{"compound": "6-layer stack of MoS₂ in AbA BcB CaC AbA BcB AbA stacking", "system": "site letters run upward through the stack, cations lowercase and anions uppercase", "method": "LDA", "remark": "not checked against measurements", "vacuum-aligned VBM (upper-side vacuum) [eV]": -5.391, "CBM energy referenced to the top-surface vacuum level [eV]": -4.720}
{"compound": "HfSe₂ under SnSSe (Se-Sn-S from the bottom), AbC AcB-stacked bilayer", "system": "anion positions in capital letters, lowest plane first, strained to remove the lattice mismatch", "method": "HSE06 on r²SCAN+rVV10 geometries", "remark": "not checked against measurements", "VBM at Γ relative to the vacuum level above [eV]": -6.383, "fraction of the VBM state localized on layer 1 from the bottom [%]": 99, "fraction of the VBM state localized on layer 2 from the bottom [%]": 1, "EC(M) − E_vac,top [eV]": -5.213, "proportion of the conduction-band-edge state localised in layer 1 from the bottom [%]": 9, "proportion of the conduction-band-edge state localised in layer 2 from the bottom [%]": 91}